Simulation summary

Within r2SCAN+U, Ni5Te2O12 (C2) is found to have a calculated energy band gap of 0.74 eV.

Within r2SCAN+rVV10 shifted to the HSE06 gap, YCe2Tl3S6 (C2/m) is found to have an index of refraction for a-polarized light (589 nm) of 2.44, a refractive index along the b axis at 589 nm of 2.44 and a n(589 nm, E ⊥ ab) of 2.46.

Cu3La3Si (C2/m) was studied in r2SCAN, where its enthalpy of formation equals -0.34 eV per atom.

Ho2CoIn8 (P4/mmm) was studied in r2SCAN, where its elastic tensor component C11 equals 121 GPa, its elastic tensor component C12 equals 39.3 GPa, its elastic tensor component C13 equals 40.8 GPa, its elastic tensor component C33 equals 120 GPa, its elastic tensor component C44 equals 31.3 GPa and its elastic tensor component C66 equals 39.9 GPa.